Calculated properties

We ran PBEsol on HSE06 geometries on a defect pair of niobium incorporated on the zirconium sublattice and nitrogen incorporated on the oxygen sublattice (NbZr–NO) in monoclinic zirconium dioxide (#14) (charge +1, spin 1/2, on the O site with 3 Zr at a mean 2.09 Å, about C1 symmetry, nucleus: Zr with 6 O at 2.03 to 2.27 Å and 1 N at 2.25 Å, 2.25 Å from the atom with the most spin) (remark: hardly checked against measurements for such a metal; this charge is never the stable one; the isotropic part is numerically unsure by about 3 MHz; the isotropic part lacks core polarization) and found that its isotropic ⁹¹Zr hyperfine coupling a is 6.73 MHz.